Computed values

Q: What does MACE-MPA-0 (machine-learned potential) give for rhombohedral Ti2Si5C7 in No. 160 (-0.75% biaxial strain in the (0001) plane)?
A: The energy relative to the unstrained cell is 1.737 meV/atom and the mean in-plane stress, positive in tension is -3.299 GPa.

Q: What does r2SCAN meta-GGA give for monoclinic Ag2Cu3Al5 intermetallic in No. 8 (-2.4% biaxial strain in the (100) plane) (remark: doubtful)?
A: The energy relative to the unstrained cell is 11.86 meV/atom.

Task: estimate the PBEsol+D3(BJ) result for orthorhombic AlGa3PAs3 in No. 25 (+3% uniaxial strain along [100], other dimensions held).
Answer: energy relative to the unstrained cell 8.618 meV/atom and uniaxial stress, positive in tension 4.141 GPa

Task: estimate the PET-OMat-S (machine-learned potential) result for tetragonal URuGa5 intermetallic in No. 123 (+1.6% uniaxial strain along [001]).
Answer: energy relative to the unstrained cell 1.372 meV/atom and uniaxial stress, positive in tension 1.483 GPa

Task: estimate the MACE-MPA-0 (machine-learned potential) result for BaSeP2O8 in C2/m (-3% biaxial strain in the (001) plane).
Answer: energy relative to the unstrained cell 11.54 meV/atom and mean in-plane stress, positive in tension -4.301 GPa

Task: estimate the MACE-MPA-0 (machine-learned potential) result for SC16 GaAs in Pa-3 (+1% uniaxial strain along [110]).
Answer: energy relative to the unstrained cell 0.545 meV/atom and uniaxial stress, positive in tension 0.793 GPa

Q: What does SevenNet-l3i5 (machine-learned potential) give for MoWO6 in P4mm (-2.4% uniaxial strain along [110], other dimensions held)?
A: The energy relative to the unstrained cell is 12.82 meV/atom and the uniaxial stress, positive in tension is -12.05 GPa.

Task: estimate the PET-OMat-S (machine-learned potential) result for Ca2Si3O8 in C2/m (-1% biaxial strain in the (001) plane).
Answer: energy relative to the unstrained cell 1.488 meV/atom and mean in-plane stress, positive in tension -2.247 GPa